revTPSS run on rock salt rubidium fluoride finished: TO phonon at Γ = 135 cm⁻¹ [experiment: zone-centre TO phonon 156 cm⁻¹ (infrared reflectivity oscillator fit)]
vdW-DF3-opt2 run on Heusler InPd2Zr finished: volume = 17.8 Å³ per atom